Simulation summary

LDA predicts that In2AlP2As (11-20) in P3m1, trigonal (6.2 Å film) has a theoretical bandgap energy of 0.6 eV.